{"formula": "Ni3Ti-type Pt3Ti", "case": "shear strain of +1.12% between the [0001] and [11-20] directions", "xc": "vdW-DF2", "density of states N(E) averaged over approximately E_F ± 0.4 eV [states/eV per atom]": 0.618}
{"formula": "Mg2Cu3ZnO6", "sg": "Pm", "xc": "DFT-LDA", "remark": "doubtful: it includes the strain energy of another functional's geometry", "E_form [eV per atom]": -1.79}